We ran r²SCAN+D3(BJ) on NbSeS [P-3m1] (P-3m1 order with 25% unlike pairs) and found that its volume is 20.6 Å3/atom.